rutile TiO2 with 1 Y for Ti and 1 Cl for O in 16 formula units, lowest arrangement found, stress-free, space group Cm, the ideal rutile cell's axes a ≤ b by r2SCAN+rVV10 (remark: not checked against measurements; the rutile cell can't hold a distortion that may lower it; undoped rutile TiO2 comes out much too soft; includes local shifts around the defects) -> mean polar displacement of Ti along a 0.081 Å, mean polar displacement of Ti along b 0.081 Å, mean polar displacement of Ti along c 0.011 Å
perovskite CaTiO3 with 1 K for Ca and 1 Nb for Ti in 8 formula units, one quasi-random cell, stress-free, space group P1, pseudocubic axes a ≤ b ≤ c by DFT (LDA) (remark: not checked against measurements; the perovskite cell's tilts and polarity may come from its cation order; includes local shifts around the defects) -> mean polar displacement of Ti along a 0.010 Å, mean polar displacement of Ti along b 0.013 Å, mean polar displacement of Ti along c 0.051 Å
La/Li-substituted BaTiO3 in the perovskite structure (1 Ba-site La and 1 Ba-site Li per 8 f.u.), most stable configuration found, fully relaxed, P4mm symmetry, pseudocubic a ≤ b ≤ c by r2SCAN+rVV10 (remark: not checked against measurements; includes local shifts around the defects) -> mean polar displacement of Ti along a 0.000 Å, mean polar displacement of Ti along b 0.000 Å, mean polar displacement of Ti along c 0.180 Å
rutile TiO2 with 1 Zn substituting for Ti and 1 Zn interstitial per 8 formula units, most stable ordering identified (P1), optimized at zero stress, undistorted rutile axes labeled so that a ≤ b by DFT-PBEsol (remark: not checked against measurements; functionals give different forms of the rutile cell; functionals disagree on whether it's polar; undoped rutile TiO2 comes out much too soft; includes local shifts around the defects) -> mean polar displacement of Ti along a 0.059 Å, mean polar displacement of Ti along b 0.062 Å, mean polar displacement of Ti along c 0.017 Å
Ruddlesden-Popper Sr4Ti3O10 with 1 La_Sr + 1 Na_Sr in a supercell of 2 formula units, lowest-energy ordering found, relaxed to zero stress, SG P1, in-plane axes of the ideal Ruddlesden-Popper cell labeled a ≤ b by DFT-PBEsol (remark: not checked against measurements; the Ruddlesden-Popper cell can't hold tilts that may lower it; includes local shifts around the defects) -> mean polar displacement of Ti along a 0.003 Å, mean polar displacement of Ti along b 0.024 Å, mean polar displacement of Ti along c 0.028 Å
PbTiO3 in its perovskite form, epitaxial (111) film, misfit strain -2%, P1 symmetry, a ≤ b ≤ c in pseudocubic notation by r2SCAN+rVV10 (remark: not checked against measurements; functionals give different space groups; one mode may be slightly unstable) -> mean polar displacement of Ti along a 0.079 Å, mean polar displacement of Ti along b 0.095 Å, mean polar displacement of Ti along c 0.206 Å
anatase TiO2 co-doped with 1 Be and 2 Sb on Ti sites per 16 formula units, lowest-energy config. found, stress σ = 0, s.g. P1, ideal anatase axes a ≤ b by DFT-PBEsol (remark: not checked against measurements; includes local shifts around the defects) -> mean polar displacement of Ti along a 0.002 Å, mean polar displacement of Ti along b 0.015 Å, mean polar displacement of Ti along c 0.018 Å
perovskite SrTiO3 with 2 Sr replaced by Bi and 2 Ti by Sc in a supercell of 8 formula units, 1 SQS, stress = 0, SG Cc, pseudocubic a ≤ b ≤ c by DFT (LDA) (remark: not checked against measurements; omits the quantum motion that keeps real SrTiO3 non-polar; includes local shifts around the defects) -> mean polar displacement of Ti along a 0.068 Å, mean polar displacement of Ti along b 0.087 Å, mean polar displacement of Ti along c 0.087 Å
rutile TiO2 with 4 P for Ti and 1 Ti vacancy in 16 formula units, lowest arrangement found, stress-free, space group P1, the ideal rutile cell's axes a ≤ b by r2SCAN+rVV10 (remark: not checked against measurements; the rutile cell can't hold a distortion that may lower it; undoped rutile TiO2 comes out much too soft; includes local shifts around the defects) -> mean polar displacement of Ti along a 0.027 Å, mean polar displacement of Ti along b 0.002 Å, mean polar displacement of Ti along c 0.030 Å
perovskite SrTiO3 with 4 Ba for Sr and 4 Zr for Ti in 8 formula units, one quasi-random cell, stress-free, space group P1, pseudocubic axes a ≤ b ≤ c by DFT (LDA) (remark: not checked against measurements; omits the quantum motion that keeps real SrTiO3 non-polar; includes local shifts around the defects) -> mean polar displacement of Ti along a 0.052 Å, mean polar displacement of Ti along b 0.109 Å, mean polar displacement of Ti along c 0.062 Å
anatase TiO2 supercell of 16 formula units with 1 Ti replaced by Dy and 1 H added interstitially, lowest-energy config. found, stress σ = 0, s.g. P1, ideal anatase axes a ≤ b by DFT (LDA) (remark: not checked against measurements; functionals disagree on whether it's polar; includes local shifts around the defects) -> mean polar displacement of Ti along a 0.004 Å, mean polar displacement of Ti along b 0.002 Å, mean polar displacement of Ti along c 0.004 Å
perovskite BaTiO3 with 2 Ba replaced by Sr and 2 Ti by Hf in a supercell of 8 formula units, one fully relaxed SQS supercell, Cm symmetry, a_pc ≤ b_pc ≤ c_pc by r2SCAN+rVV10 (remark: not checked against measurements; includes local shifts around the defects) -> mean polar displacement of Ti along a 0.063 Å, mean polar displacement of Ti along b 0.063 Å, mean polar displacement of Ti along c 0.163 Å
Ruddlesden-Popper Sr4Ti3O10 with 2 Sr replaced by Ba per 2 formula units, lowest arrangement found, stress-free, space group Cm, the ideal Ruddlesden-Popper cell's axes a ≤ b by r2SCAN+rVV10 (remark: not checked against measurements; functionals disagree on whether it's polar; includes local shifts around the defects) -> mean polar displacement of Ti along a 0.012 Å, mean polar displacement of Ti along b 0.012 Å, mean polar displacement of Ti along c 0.004 Å
anatase TiO2 co-doped with 1 Lu and 1 Ta on Ti sites per 16 formula units, stress-free Pm cell, most stable ordering found, in the frame of the ideal anatase cell with a ≤ b by r2SCAN+rVV10 (remark: not checked against measurements; includes local shifts around the defects) -> mean polar displacement of Ti along a 0.006 Å, mean polar displacement of Ti along b 0.000 Å, mean polar displacement of Ti along c 0.002 Å
perovskite SrTiO3 with 4 Ba for Sr in 8 formula units, one quasi-random cell, (110) film clamped to the lattice of SrRuO3, space group Cc, pseudocubic axes a ≤ b by DFT-PBEsol (remark: not checked against measurements; functionals give different space groups; for one orientation of the dopants; omits the quantum motion that keeps real SrTiO3 non-polar; includes local shifts around the defects) -> mean polar displacement of Ti along a 0.085 Å, mean polar displacement of Ti along b 0.085 Å, mean polar displacement of Ti along c 0.008 Å
perovskite BaTiO3/CaTiO3 (110) superlattice, 1 and 1 cation planes in turn, stress-free, space group Amm2, pseudocubic axes a ≤ b by DFT-PBEsol (remark: not checked against measurements; functionals give different forms of the perovskite cell) -> mean polar displacement of Ti along a 0.000 Å, mean polar displacement of Ti along b 0.330 Å, mean polar displacement of Ti along c 0.000 Å